Crystal & Space group & System & Method & Remark & Result & observed \\
\hline
MgZn$_{4}$S$_{5}$ & No. 82 & (100) surface plane & r2SCAN meta-GGA & - & surface energy 0.73 J/m² & - \\
BaZnMoF$_{7}$ & No. 14 & - & time-dependent r2SCAN & - & main peak of electron energy loss by TDDFT 26.5 eV & - \\
CsNdCdTe$_{3}$ & No. 63 & - & r2SCAN meta-GGA & - & density 5.35 g/cm³ & density = 5.596 g/cm³ (orthorhombic, calculated from X-ray cell) \\
V$_{2}$RhC & No. 194 & - & r2SCAN meta-GGA & - & phonon-limited resistivity at 300 K along the best direction in r2SCAN, with any correction for spin-orbit coupling 20.57 μΩ cm & - \\
YCoGa$_{2}$ & No. 65 & - & r2SCAN, from the optical spectrum & - & plasma energy of the free electrons 2.03 eV & - \\
Zr$_{5}$Al$_{3}$N & No. 193 & wavelength: 920, thickness: 10 & r2SCAN meta-GGA & - & mean absorption of a small sphere in water from 400 to 700 nm 16.4 μm² per μm³; mean absorption of a small sphere in water from 700 to 1350 nm 4.7 μm² per μm³; mean ε2 of the transitions between bands from 800 to 2500 nm 33.2 & - \\
orthorhombic Y2W3O12 & Pbcn & - & HSE06 hybrid DFT & without LO-TO splitting & highest zone-center phonon frequency 1039 cm⁻¹ & - \\
Ba11Mg8Bi14 & C2/m & (100) surface & r2SCAN meta-GGA & - & surface energy 0.38 J/m² & - \\
Nb2CuAl3 & P4332 & (211) surface & r2SCAN meta-GGA & - & surface energy 2.34 J/m² & - \\
Cu$_{2}$CdSnTe$_{3}$Se & No. 8 & - & HSE06 hybrid DFT & - & calculated band gap 0.68 eV & - \\
CdZn$_{2}$S$_{3}$ & No. 9 & - & HSE06 hybrid DFT & - & calculated least direct gap 2.87 eV; calculated band gap with spin-orbit coupling 2.85 eV & - \\
CeMgAu & P-62m & - & r2SCAN meta-GGA & the magnetic order is undecided & largest atomic moment 1.07 μB; magnetisation 0.21 T; size of the spin polarisation at Fermi level 11 %; lead of parallel spins over the best other order 1 meV per magnetic atom & - \\
Ca$_{2}$GeO$_{4}$ & No. 62 & - & r2SCAN meta-GGA & - & net magnetic moment 0.00 μB per atom & - \\
CuMg2AlSe4 & I-4 & - & HSE06 hybrid DFT & - & calculated band gap 2.68 eV & - \\
Sc$_{2}$O$_{3}$ & No. 167 & - & PBE0 & - & electronic permittivity 4.00; lowest optical vibration at Γ 211 cm⁻¹; highest vibration at Γ, with the longitudinal shift 742 cm⁻¹ & Sc2O3 (Ia-3): electronic permittivity = 3.96 (square of refractive index) \\
LiZn$_{2}$AlSe$_{4}$ & No. 121 & temperature: 300 & DFT (PBEsol) & - & lattice thermal conductivity in its best direction at 300 K by the Boltzmann equation in PBEsol 9.74 W/(m K); mean lattice thermal conductivity with one isotope of each element at 300 K by the Boltzmann equation in PBEsol 9.48 W/(m K); share of the heat-carrying phonons' scattering that is by four-phonon collisions at 300 K by the Boltzmann equation in PBEsol 17.1 %; free path beyond which half of the heat is carried at 300 K by the Boltzmann equation in PBEsol 131.6 nm; lattice thermal conductivity along a at 300 K by the Boltzmann equation in PBEsol 8.79 W/(m K); lattice thermal conductivity along b at 300 K by the Boltzmann equation in PBEsol 8.79 W/(m K) & - \\
ScCrC2 & P63/mmc & (10-10) surface & r2SCAN meta-GGA & - & surface energy 1.93 J/m² & - \\
zinc-blende ZnS & F-43m & - & HSEsol & - & electronic permittivity 5.25; lowest optical vibration at Γ 284 cm⁻¹; highest vibration at Γ, with the longitudinal shift 354 cm⁻¹ & electronic permittivity = 5.2 (sphalerite) \\
NaFe$_{2}$Mo$_{2}$O$_{8}$(OH)·H$_{2}$O & No. 8 & - & r2SCAN meta-GGA & - & formation energy -1.73 eV per atom & - \\
hexagonal YGaO3 & P63cm & - & harmonic phonons in HSE06 (as a correction to r2SCAN's) & - & mean phonon frequency by HSE06 350 cm⁻¹; zero-point energy by HSE06 65.1 meV per atom; lowest phonon among the waves that double the cell (negative if imaginary) by HSE06 61 cm⁻¹; top of the phonon spectrum by HSE06 733 cm⁻¹; root-mean-square displacement of O along one axis at 0 K by HSE06 0.0528 Å; mean force constant of O by HSE06 200 N/m & - \\
Na$_{2}$MnO$_{3}$ & No. 12 & - & HSE06 hybrid DFT & - & calculated least direct gap 3.95 eV & - \\
Na$_{13}$Cd$_{2}$ & No. 2 & (10$\bar{1}$) surface plane & r2SCAN+rVV10 & - & surface energy 0.31 J/m² & - \\
Ca$_{2}$AgSi$_{3}$ & No. 69 & (111) surface plane & r2SCAN meta-GGA & - & surface energy 0.92 J/m² & - \\
Sc$_{4}$C$_{3}$ & No. 220 & temperature: 900, bands: hse06, carriers: electrons, doping: 19 & phonons at Γ and the response to a field (r2SCAN+rVV10) & - & static permittivity, as AMSET was given it 51.1; polar phonon's effective energy 57 meV & - \\